First-principles data

Compound; Space group; System; Method; Remark; Result
hydroxyl-terminated α-Al2O3(0001) (15.3 μ-OH/nm²); -; "band of the bend of OH bonded to two Al (mixed with the rock of CH3 bonded to Al; the 4th highest in wavenumber of 4 such; one mode per cell) at the reacting site after the step O-SiMe3* + AlMe3 → O-AlMe2* + SiMe4 (earlier: SiMe3(NMe2) binds at O-H and loses NMe2 as HNMe2), 1.4 nm² surface cell"; PBEsol; "not checked against measurements; the product may have lower forms; less sure, as it couples to atoms that were held; rough, from few k-points"; IR intensity per cell summed over both in-plane directions 330 km/mol
a 6-atom Mg cluster on bare rutile TiO2(110); -; unreacted with the surface; PBEsol; "the same calculation in r2SCAN+rVV10 missed its lab check; a larger cell may hold a lower, longer shape; rests on an intact structure that is metastable against reacting with the surface; depends on the slab's thickness"; heaped or upright minus flat-lying energy difference 0.06 eV
diamond-cubic Ge; Fd-3m; C on Ge's site next to a vacancy of Ge, at the measured lattice, charge -1, spin 1/2, about Cs symmetry, nucleus: Ge with 4 Ge at 2.44 to 2.45 Å, 6.43 Å from the atom with the most spin; DD-PBE0 on HSE06 geometries; sensitive to the k-mesh; Voronoi atomic spin population ρ 0.011 electrons
zinc-blende ZnSe; F-43m; vacancy on Se's site, charge +2; PBEsol; "a lower structure may have been missed; this charge state may not be the stable one"; vacancy–Zn distance (4 nearest Zn atoms) 3.04 angstrom
rhombohedral barium metatitanate; -; Ca_{Ti}; DD-RSH-CAM; -; "(0/-2) charge transition level above the VBM 1.55 eV; (0/-2) charge transition level below the CBM 3.64 eV"
ordered Hf0.5Zr0.5O2; Pc; La_{Hf}-F_{O} pair, polar orthorhombic phase, Hf and Zr in alternate (001) planes, charge +1, spin 1/2, on the O site with 1 Hf and 2 Zr at a mean 2.11 Å, about C1 symmetry, nucleus: Hf with 7 O at 2.02 to 2.27 Å, 2.1 Å from the atom with the most spin; r²SCAN on HSE06 geometries; "a lower, rearranged state exists; the isotropic part lacks core polarization"; "isotropic hyperfine coupling constant of ¹⁷⁷Hf -22.2 MHz; ¹⁷⁷Hf dipolar HFC A_dip (A∥ = A_iso + 2A_dip) -0.79 MHz"
β-Si3N4; P63/m; C on N's site next to Si on N's site, charge +1, spin 1/2, on the N site with 3 Si at a mean 1.73 Å and the N site with 3 Si at a mean 1.73 Å, about C1 symmetry; HSE06; this charge is never the stable one; "net spin magnetization summed over all C sites 0.00 electrons; net spin magnetization summed over all N sites 0.39 electrons; net spin magnetization summed over all Si sites 0.60 electrons"
SiO2 (amorphous, surface OH: 4.1 nm⁻²); -; "band of the symmetric Ru-C stretch of CH bonded to two C and Ru (mixed with the Ru-O stretch of OH bonded to Ru and Si; one mode per cell) at the reacting site before the step O-H* + O-Ru(C5H5)* → (O)2Ru* + CpH (earlier: RuCp2 binds at O-H and loses Cp as CpH), 1.5 nm² surface cell"; rev-vdW-DF2; "such values missed their lab check in r2SCAN+rVV10; one small patch, and a learned potential made the glass; less sure, as it couples to atoms that were held"; harm. freq. 397 cm⁻¹
bare Co(0001) surface; -; ordered monolayer of the alkyne C12H5F17 (R-C≡CH → RCC* + ½ H2, R = 1H,1H,2H,2H-perfluorodecyl), coverage 2.72 molecules nm⁻², 1 per surface cell; rev-vdW-DF2; "this kind of calculation missed its lab check; such changes were mostly too negative"; coating-induced work function change 0.34 eV
amorphous-phase ZnSnO3; -; one Ne atom, at rest in the lowest-energy site of one cell, centered 2.44 Å from the nearest atom of the pristine glass, shortest contact Ne–O 2.53 Å; r²SCAN+rVV10; "a learned potential made the glass; the energy may include a settling of the glass"; "harmonic wavenumber ν̃ of the highest-frequency guest mode in a rigid glass matrix 240 cm⁻¹; harmonic vibrational frequency of the guest's 2nd highest mode with the glass atoms frozen 190 cm⁻¹; 3rd largest harmonic wavenumber of the guest species with the host immobilized 150 cm⁻¹"
metal-ferroelectric-metal stack of (111)-oriented Pca2_1 Hf0.5Zr0.5O2 and Pt(111) electrodes at zero bias; -; 6 cation planes thick, ordered alloy, fcc Pt strained to fit the film, abrupt single-domain model, polarization counted from cubic fluorite, with Al in place of all the outermost cations and 1/2 O removed for each outermost cation at its top interface, polarized away from the top interface, planes counted from the interface that the polarization points away from; r²SCAN+rVV10; "not checked against measurements; an electrode reconstructed"; "out-of-plane polar shift between the cation and anion sublattices at cation layer 2 0.16 angstrom; out-of-plane polar shift between the cation and anion sublattices at cation layer 3 0.17 angstrom; out-of-plane polar shift between the cation and anion sublattices at cation layer 4 0.17 angstrom; out-of-plane polar shift between the cation and anion sublattices at cation layer 5 0.16 angstrom; out-of-plane polar shift between the cation and anion sublattices at cation layer 6 0.23 angstrom"
gaseous MgF2; -; name: magnesium difluoride; binary-encounter-Bethe (BEB) theory on G0W0 levels//ωB97X-D3(BJ); not checked against measurements; "total ionization cross section at an incident electron energy of 15 eV 0.170 Å²; total ionization cross section at an incident electron energy of 20 eV 1.16 Å²; total ionization cross section at an incident electron energy of 30 eV 2.60 Å²; total ionization cross section at an incident electron energy of 50 eV 4.03 Å²; total ionization cross section at an incident electron energy of 70 eV 4.57 Å²; total ionization cross section at an incident electron energy of 100 eV 4.76 Å²"
a single V adatom on bare RuAl(110); -; -; transition-state theory on rev-vdW-DF2; "the same calculation in r2SCAN+rVV10 missed its lab check on barriers; a lower route may have been missed; functionals disagree on its spin"; "adatom hop rate per path along the second-easiest diffusion direction at 25 °C 4.4e-10 s⁻¹; adatom hop rate per path along the second-easiest diffusion direction at 100 °C 1.3e-05 s⁻¹; adatom hop rate per path along the second-easiest diffusion direction at 250 °C 1.7 s⁻¹; adatom hop rate per path along the second-easiest diffusion direction at 400 °C 1200 s⁻¹"
amorphous-phase GeS2; -; reaction Ge-S + NH3 → Ge-NH2 + H-S of one molecule with one Ge-S bond, at a single Ge–S bond (length 2.42 Å) picked for a low-lying product, the Ge attacked having 2 S bonded and the S leaving having 2 Ge, angled 89° to the bond, molecule beside it, pre-reaction; r²SCAN+rVV10; a learned potential made the glass; "distance of the departing sulfur atom from the attacked germanium atom 2.44 angstrom; d(Ge–N) between the attacked atom and the N from the molecule 2.07 angstrom; N(molecule)–H(transferred) distance 1.02 angstrom; distance of the transferred hydrogen atom from the leaving sulfur atom 2.96 angstrom"
(110) surface of ZnF2 with one extra ZnF2 unit; -; reaction Zn(OCH3)2* → Zn(OCH3)2(g) at the added Zn atom (originally bonded to 5 F), 1.65 nm² supercell; RPBE//r²SCAN+rVV10; not checked against measurements; desorption energy (E_des) of the etch product 0.76 eV
scission of surface-bound CCHCHCCO into surface-bound CCHCHC and CO on Pt(111); -; -; RPBE//rev-vdW-DF2; not checked against measurements; reaction energy for separately adsorbed reactants and products -0.55 eV
the reaction CH3CH2I* → C2H5* + I* on Mo(110) precovered with 1.1 PhMe per nm²; -; 1.75 nm² cell; optB88-vdW//rev-vdW-DF2; "the same calculation in rev-vdW-DF2 missed its lab check on clean surfaces' barriers; further bonds break past the saddle"; "forward barrier Ea,fwd, referenced to the adsorbed reactant 0.12 eV; Ea of the reverse step, with the products adsorbed apart as the reference 2.13 eV"
a-InGaO (In:Ga = 3:1); -; "O atom (bonded to 2 In and 1 Ga; to 1 In and 2 Ga without the defect; 2.43 Å from the defect) at interstitial H (charge -1; as a hydroxyl; nearest metals Ga at 2.3 Å, In at 2.6 Å, In at 2.8 Å, Ga at 3.0 Å and In at 3.3 Å)"; r²SCAN; "not checked against measurements; a learned potential made the glass; the structure isn't a minimum in HSE06; it may ionize in a larger cell; metals trap two of the electrons, and in HSE06 such forms are almost never as stable as charge +1; includes a lasting rearrangement of the glass; without the cell's charged background, about 0.2 eV higher per unit of positive charge; with the core hole its sign may differ"; "initial-state chemical shift of the O 1s binding energy from its mean in the defect-free film -0.12 eV; change in the atom's initial-state O 1s binding energy on introducing the defect -0.27 eV"
gallium vacancy near the heterointerface of pseudomorphic Al0.5Ga0.5N grown on GaN(0001); -; d = 3.5 Å into Al0.5Ga0.5N from interface 2, (000-1) N-face of GaN abutting Al0.5Ga0.5N, NN: 4 N; r²SCAN; "one site in one model; the same calculation in HSE06 missed its lab check"; "Et − Ev (0/-1), GaN 0.76 eV; Et − Ev (-1/-2), GaN 1.20 eV; Et − Ev (-2/-3), GaN 1.54 eV"
amorphous In-Ga oxide (In:Ga = 2:1); -; O atom (bonded to 2 In and 1 Ga at 1.86 to 2.15 Å), defect-free, quenched sample 3; r²SCAN with semicore states; "such values missed their lab check; a learned potential made the glass"; ¹⁷O NMR quadrupolar coupling parameter C_Q 6.17 MHz
carbon migration along a Σ5 [001](210) symmetric tilt grain boundary of bcc-W; -; -; RPBE; the same calculation in r2SCAN missed its lab check; ΔE for moving the solute from its most stable bulk W site to the segregation site (negative = downhill) -2.61 eV
Aurivillius-phase SrBi2Ta2O9; Cmc21; interstitial Mg; r²SCAN; -; "QTAIM charge of the Mg atom with the defect in the +2 charge state 1.73 e; QTAIM charge of the Mg atom with the defect in the 0 charge state 1.70 e"
4H-carborundum; -; H_{i}-As_{Si} pair, at the k site of the Si sublattice, magnetization 1 μB (charge state +1) and 0 μB (charge state 0), metastable geometry in charge state +1; HISS + one-dimensional multiphonon theory with HSE06 coupling; "one charge is never the lowest (negative U); such values missed their lab check badly, and real capture can be far faster"; hole-capture cross section of the 0 charge state at 300 K, direct multiphonon process 1.6e-16 cm²
the reaction AlCl3* → AlCl2* + Cl* on Al/Sc-terminated Al3Sc(111) precovered with 16.4 Al per nm²; -; 1.16 nm² cell; harmonic transition-state theory on optB88-vdW//rev-vdW-DF2; "the same calculation in rev-vdW-DF2 missed its lab check on clean surfaces' barriers; the surface itself rearranges; an adsorbed state may be short-lived; may be too fast, as any rise to the separated fragments isn't counted; further bonds break past the saddle"; "log10 kf(200 °C) in s⁻¹ 8.0; log10 kf(300 °C) in s⁻¹ 8.9; log10 kf(400 °C) in s⁻¹ 9.5"
nickel disilicide; Fm-3m; vacancy-mediated Cr diffusion, substitutional on the Ni site, paired with V_Ni; optB86b-vdW on r²SCAN geometries; not checked against measurements; vacancy–solute binding energy, positive for attraction 0.06 eV
freestanding HfO2 membrane with (001) faces and 6 cation layers, derived from the monoclinic P21/c polymorph; -; (2×1) surface supercell, unpassivated, 2 Lu_Hf + 1 V_O per 53 Å², dopants in the top cation layer; one-shot HSE06 on r²SCAN+rVV10 orbitals and geometries; "not checked against measurements; the k-mesh can miss a band edge; 4f levels left out"; "dopant-side surface ionization potential 7.63 eV; ionization energy at the surface far from the dopants 8.03 eV; EEA at the dopant-side face 2.37 eV; EEA at the face opposite the dopant side 2.77 eV; calculated Eg (counting any surface states) 5.26 eV"
Fe dopant on the Ga sublattice at the (21-30)-plane 180° domain wall in wurtzite GaN; -; stepped IDB* (a kink each 2½ cells), propagating through movement of those kinks, net defect charge 0, one defect in each 87 Å² of wall; r²SCAN+rVV10; not checked against measurements; "activation energy for the domain wall to step through the defect (easier direction) 1.018 eV; energy barrier for the domain wall to step through the defect in the harder direction 1.020 eV; highest overall energy barrier for domain-wall motion past the defect in the easier direction 1.219 eV; overall activation energy for the domain wall to cross the defect, harder direction 1.219 eV; intrinsic domain-wall motion barrier (no defect) for the same wall area 1.138 eV"
Mn diffusion along the coincidence interface of Cu(111) with C-terminated 3C-SiC(-1-1-1); -; periodic interface cell with 13:9 surface cells, 13.9° between the lattices, SiC strain -1.4% × -1.4%; PBEsol; "the same calculation in r2SCAN missed its lab check; an idealized interface"; "energy of Mn in the substitutional position above its ground-state configuration there 0.00 eV; energy of the Mn_Cu–v_Cu pair above the most favourable Mn configuration there 0.61 eV"
the aqueous cleavage of the Si-O bond of SiF3-OSiH3 (a cluster model of SiO2) by F⁻; -; 1 further explicit water, etchant at 1 mol/L, associative path; B3LYP-D4/C-PCM; "this method missed its lab check; with so few waters the barrier may be far off"; free-energy increase ΔG at 25 °C between the two states identified by ωB97M-V as setting the barrier 81.8 kJ/mol
cubic diindium trioxide; -; Ti_{In}-N_{O} pair, charge +3, spin 1/2, on the In site with 6 O at a mean 2.19 Å, about C1 symmetry, nucleus: N with 1 O at 1.34 Å, 1 Ti at 1.97 Å and 1 In at 2.52 Å, part of the defect and with the most spin; DD-PBE0 on HSE06 geometries; -; "¹⁴N Fermi contact hyperfine constant 21.2 MHz; ¹⁴N anisotropic hyperfine constant b (A∥ = a + 2b) 32.2 MHz; ¹⁴N quadrupole coupling constant e²qQ/h -5.42 MHz; Voronoi atomic spin population ρ 0.647 electrons"
ZrSiO4; I41/amd; N on O's site next to a vacancy of O, charge +2, spin 1/2, about Cs symmetry, nucleus: Si with 3 O at 1.63 Å and 1 N at 1.77 Å, 1.77 Å from the atom with the most spin; DD-PBE0 on HSE06 geometries; the isotropic part lacks core polarization; "²⁹Si a_iso 31.6 MHz; anisotropic ²⁹Si hyperfine constant b (A∥ = a + 2b) 0.95 MHz"
the reaction Co(tmeda)Cl2* → CoCl2* + tmeda* on Si-terminated CoSi2(111) precovered with 2.7 N(CH3)2 per nm²; -; 1.49 nm² cell, tmeda: tetramethylethylenediamine; optB88-vdW//rev-vdW-DF2; "the same calculation in rev-vdW-DF2 missed its lab check on clean surfaces' barriers; DFT didn't follow the whole path; further bonds break past the saddle"; transition-state energy relative to the gas-phase reactant -1.20 eV